Calculated properties

(11-20)-oriented rhombohedral NiMnTe2 surface [R-3m], t_film = 7.6 Å by PET-OMat-S (machine-learned potential) -> surface energy 0.4 J/m2
(010)-oriented monoclinic ordered In0.25Ga0.75As surface [Cm], t_film = 10.2 Å by PBE (remark: doubtful: it includes the strain energy of another functional's geometry) -> surface energy 0.4 J/m2
(010)-oriented orthorhombic ordered LiTa0.5Nb0.5O3 surface [Amm2], t_film = 13.1 Å by LDA (remark: doubtful: it includes the strain energy of another functional's geometry) -> surface energy 0.3 J/m2
(010)-oriented MnP-type platinum silicide surface, t_film = 7.2 Å by RPBE (remark: doubtful: it includes the strain energy of another functional's geometry) -> surface energy 1.4 J/m2
(110)-oriented tetragonal ordered Mg0.6Zn0.4O surface [I4/mmm], t_film = 8.6 Å by rigid-ion Morse (force field) -> surface energy 1.1 J/m2
(110)-oriented beta-mercury sulfide surface, t_film = 10.4 Å by PBEsol+D3(BJ) (remark: doubtful: it includes the strain energy of another functional's geometry) -> surface energy 0.5 J/m2
(0001)-oriented β-silicon nitride surface, t_film = 5.9 Å by PET-OMat-S (machine-learned potential) -> surface energy 2.6 J/m2; vs experiment: Si3N4 (phase not stated): mean surface energy = 1.8 J/m² (clean powder)
(11-20)-oriented trigonal NbTaC surface [P3m1], t_film = 7.8 Å by MACE-MPA-0 (machine-learned potential) -> surface energy 2.9 J/m2
(111)-oriented bcc iron surface, t_film = 8.9 Å by PBEsol -> surface energy 3.2 J/m2; vs experiment: Fe (δ, Im-3m): mean surface energy = 2.22 J/m² (high temperature, printed temperature unit doubtful)
(110)-oriented tetragonal CrTiN2 surface [P4/mmm], t_film = 4.2 Å by PET-OMat-S (machine-learned potential) -> surface energy 0.9 J/m2
(010)-oriented orthorhombic Al3P2As surface [Imm2], t_film = 11.8 Å by PBEsol -> surface energy 1.0 J/m2
(10-10)-oriented hexagonal ordered ZnS0.5Se0.5 surface [P63mc], t_film = 13.4 Å by PET-OMat-S (machine-learned potential) -> surface energy 0.4 J/m2
orthorhombic tin monosulfide (SnS) [Pnma], (010)-oriented surface, t_film = 8.0 Å by PBE -> surface energy 0.4 J/m2
(001)-oriented baddeleyite-type hafnia surface, t_film = 7.8 Å by SevenNet-0 (machine-learned potential) -> surface energy 1.3 J/m2
(001)-oriented cubic GaMn surface [P213], t_film = 4.7 Å by PET-OMat-S (machine-learned potential) -> surface energy 1.1 J/m2
(100)-oriented orthorhombic copper germanium selenide surface, t_film = 8.0 Å by PBE+D3(BJ) (remark: doubtful: it includes the strain energy of another functional's geometry) -> surface energy 0.5 J/m2
(0001)-oriented C40 tantalum disilicide surface [P6422], t_film = 8.7 Å by PW91 (remark: doubtful: it includes the strain energy of another functional's geometry) -> surface energy 2.3 J/m2
(10-10)-oriented wurtzite aluminum antimonide surface [P63mc], t_film = 7.5 Å by PBEsol -> surface energy 0.5 J/m2
(110)-oriented full-Heusler Rh2MnGe surface, t_film = 8.5 Å by r2SCAN (remark: doubtful: it includes the strain energy of another functional's geometry) -> surface energy 1.5 J/m2
MnFe6 [C2/m], (100) surface, 4.4 Å film by BLYP (remark: doubtful: it includes the strain energy of another functional's geometry) -> surface energy 2.2 J/m2
(0001)-oriented hcp titanium surface, t_film = 6.9 Å by CHGNet 0.3.0 (machine-learned potential) -> surface energy 0.6 J/m2; vs experiment: Ti (P63/mmc): mean surface energy = 1.7 J/m²
(110)-oriented cubic GaMg2Li surface [Fm-3m], t_film = 4.6 Å by LDA -> surface energy 0.7 J/m2
(010)-oriented ZrGa2-type Al2Ti surface, t_film = 12.2 Å by LDA (VWN) (remark: doubtful: it includes the strain energy of another functional's geometry) -> surface energy 1.8 J/m2
elpasolite Cs2KScCl6 [Fm-3m], (110) surface, 11.7 Å film by PET-OMat-S (machine-learned potential) -> surface energy 0.2 J/m2
rhombohedral yttrium orthoaluminate (YAlO3) [R-3c], (11-20)-oriented surface, t_film = 10.5 Å by PBE (remark: doubtful: it includes the strain energy of another functional's geometry) -> surface energy 1.3 J/m2
tetragonal aluminium vanadate (AlVO4) [I-4m2], (100)-oriented surface, t_film = 5.5 Å by PET-OMat-S (machine-learned potential) -> surface energy 0.7 J/m2
Ga3As2Sb [Imm2], (010) surface, 12.3 Å film by BLYP+D3(BJ) (remark: doubtful: it includes the strain energy of another functional's geometry) -> surface energy 1.0 J/m2
(10-10)-oriented 1T-nickel ditelluride surface, t_film = 16.6 Å by LDA (remark: doubtful: it includes the strain energy of another functional's geometry) -> surface energy 0.7 J/m2
(0001)-oriented α-quartz germania surface, t_film = 9.5 Å by MACE-MPA-0 (machine-learned potential) -> surface energy 0.5 J/m2
(0001)-oriented rhombohedral Ni2Fe3 surface [R-3m], t_film = 8.1 Å by PET-OMat-S (machine-learned potential) -> surface energy 2.2 J/m2
(100)-oriented D022-Ga3Ti surface, t_film = 7.5 Å by WC (remark: doubtful: it includes the strain energy of another functional's geometry) -> surface energy 1.7 J/m2
tetragonal niobium phosphide (NbP) [I41md], (110)-oriented surface, t_film = 7.0 Å by PET-MAD-S 1.6+D3(BJ) (machine-learned potential) -> surface energy 2.6 J/m2